First-principles data

We ran HSE on Cu₂HfS₂Se (space group C2/m, no. 12) and found that its E_f is -1.00 eV/atom. When a neutral Hf vacancy in Hf2Pt2AlSb (space group Fdd2) (24-atom cell) is calculated with r2SCANh (remark: doubtful: the moment doesn't fit the electron count, so bands are partly filled on this k-mesh), the computed largest energy gap near the Fermi level is 0.816 eV, the computed energy separation between the highest filled and lowest empty states is 0.000 eV, the total spin magnetic moment of the cell is 1.002 Bohr magnetons and the maximum spin magnetic moment on a single atom is 0.105 Bohr magnetons. We ran GGA-PBEsol on neutral H in an interstitial position in HfW₂TiO₈ (space group Cmm2, no. 35) (24-atom host supercell) and found that its near-Fermi-level density of states (DOS, window half-width ≈ 0.4 eV) is 0.397 states/eV per atom. We ran r2SCAN+SOC on a neutral Ta monovacancy in VTaCSi (space group P-3m1, no. 164) (32-atom host supercell) and found that its near-Fermi-level density of states (DOS, window half-width ≈ 0.4 eV) is 0.413 states/eV per atom. We ran r²SCAN on the (010) facet of Ba₂AlSiP (space group P2₁/m, no. 11) (thickness t = 17.3 Å) and found that its computed minimum vertical band gap is 0.464 eV. We ran HSE on the (10-10) surface of YSc3Ni4 (space group R-3m) (5.1 Å film) and found that its near-Fermi-level density of states (DOS, window half-width ≈ 0.2 eV) is 0.561 states/eV per atom. When a Sb substitutional on Nb (next to 1 C and 5 N) in Ti₅Nb₃C₂N₆ (space group Pm, no. 6) (1 in every 6 substituted) is calculated with HSE12s, the near-Fermi-level density of states (DOS, window half-width ≈ 0.4 eV) is 0.309 states/eV per atom. We ran evGW0@r2SCAN on K₄IBrCl₂F₄ (space group Amm2, no. 38) and found that its computed energy gap is 5.98 eV. When a Mg substitutional on W in WO₃ (tungstia) (space group P-42₁m, no. 113) (1 in every 8 substituted) is calculated with HSE (remark: doubtful: the moment doesn't fit the electron count, so bands are partly filled on this k-mesh), the computed largest energy gap near the Fermi level is 1.402 eV, the computed energy separation between the highest filled and lowest empty states is 0.000 eV, the total spin magnetic moment of the cell is 1.002 Bohr magnetons and the maximum spin magnetic moment on a single atom is 1.223 Bohr magnetons. As measured, undoped WO3 (phase not stated) has a band gap of 2.8 eV (orthorhombic). When the (001) surface of NbIr (space group P21/m) (19.5 Å film) is calculated with GGA-PBEsol, the surface energy is 2.46 J m⁻². When an As substitutional on P in Cu₃PS₄ (copper(I) tetrathiophosphate) (space group I-42m, no. 121) (1 in every 4 substituted) is calculated with r²SCAN, the onset energy of strong light absorption (abs. coeff. 10/μm) is 1.846 eV, the R at 589 nm is 31.20 %, the index of refraction n for 589 nm light is 3.269, the optical constant k at λ = 589 nm is 0.883, the index of refraction n for 193 nm light is 2.221 and the optical constant k at λ = 193 nm is 1.336. We ran LDA on the (100) facet of La₄Ag₃Sn (space group I4/mmm, no. 139) (thickness t = 10.8 Å) (remark: doubtful: it includes the strain energy of another functional's geometry) and found that its surface energy is 0.89 J m⁻².